First-principles data

TiCl3, 2D form | r2SCAN+rVV10 | net magnetic moment μ 0.25 μ_B/atom
C5H10N2NiO8 (#2) | r2SCAN+rVV10 | net magnetic moment μ 0.08 μ_B/atom
Ni4Ag3 (#139) | HSE06 hybrid DFT | net magnetic moment μ 0.41 μ_B/atom
Y2Mo2O7 (Fd-3m), +2% biaxial strain in the (001) plane | DFT (PBEsol) | net magnetic moment μ 0.36 μ_B/atom
SmIn2O4Cl (#123) | HSE06 hybrid DFT | net magnetic moment μ 0.62 μ_B/atom
NbTa2Fe3 (#123) | r2SCAN meta-GGA | net magnetic moment μ 0.51 μ_B/atom
MnFe5Cd4 (#123) | DFT-LDA | net magnetic moment μ 0.95 μ_B/atom
MnCo3Ga2 (#164), under 6 GPa pressure | OFR2 | net magnetic moment μ 0.77 μ_B/atom